DFT results

Intact adsorbed 1,3-dimethylimidazol-2-ylidene on p(2×1)-O/Mo(110) (0.5 ML, threefold hollow) (coverage = 0.89/nm2) was studied in r2SCAN on r2SCAN+rVV10 geometries, where its work function with the adsorbate present equals 3.42 eV.
The adsorbed product of the step N2H4 → NH2* + NH2* (N2H4 dissociates at its N-N bond) on pristine rhodium (111) substrate (coverage = 1.01/nm2) was studied in r2SCAN on r2SCAN+rVV10 geometries (remark: the product may have lower forms), where its work function with the adsorbate present equals 4.24 eV.
Intact adsorbed H2S on CoSi2(111) (bare, Si-Co-Si termination) (coverage = 0.91/nm2) was studied in r2SCAN on r2SCAN+rVV10 geometries (remark: at best metastable, as a reacted form is lower), where its work function with the adsorbate present equals 4.71 eV.
Reacted GaMe3 (split into CH3Ga (on Ru) and 2 × CH3 (on Ru)) on pristine ruthenium (0001) substrate (coverage = 0.99/nm2) was studied in r2SCAN on r2SCAN+rVV10 geometries (remark: other products may be lower), where its work function with the adsorbate present equals 4.18 eV.
Intact adsorbed NiCp2 on bare NiSi(010), in the setting Pnma, whose b is the shortest axis (coverage 0.89 per nm²) was studied in r2SCAN on r2SCAN+rVV10 geometries (remark: the thin slab distorts; the surface is metastable, as it has a lower form; partly dissociated, with a bond stretched by over 18%), where its work function with the adsorbate present equals 4.25 eV.
Within r2SCAN on r2SCAN+rVV10 geometries, adsorbed atomic S on Ir(111)-(2×2) with 0.25 ML of O in fcc sites (coverage = 0.98/nm2) is found to have a work function with the adsorbate present of 5.60 eV.
Within r2SCAN on r2SCAN+rVV10 geometries, intact adsorbed AlMe3 on clean, distorted cubic TaN(100) surface (coverage = 0.65/nm2) (remark: the thin slab distorts; the surface is metastable, as it has a lower form) is found to have a work function with the adsorbate present of 3.16 eV.